DFT results

r²SCAN predicts that the point defect Heᵢ in Sc₃Pt₇Si₄ (No. 12) has a change in total cell magnetisation on addition of one helium atom of 0.00 μ_B.
HSEsol predicts that Pb₇ZnSn₂₄Te₃₂ (No. 160) has a magnetic moment of 0.00 μB per atom.
r2SCAN+rVV10 gives AgZnInSe₃ (No. 8) a mass per unit volume of 5.64 g/cm³, a formation energy with respect to competing phases of 18 meV/atom and a cohesion energy of 3.19 eV per atom.
r2SCAN, without spin-orbit coupling, over all directions gives baddeleyite-type NbON (P21/c) a m_e* of 1.35 mₑ.
r²SCAN predicts that a (310)-oriented TiV₄W surface (No. 12) has a surface energy σ of 2.49 J m⁻².
HSE06 predicts that CaAlB3O7 (Cmme) has a calculated minimum direct band gap of 7.26 eV.
r2SCAN+rVV10 predicts that Zn2Sn2As3P (C2) has a volume of 24.3 Å3/atom.
DD-r2SCANH with spin-orbit coupling predicts that ordered CdSiAs₁.₅P₀.₅ (No. 5) has a calculated bandgap of 1.78 eV.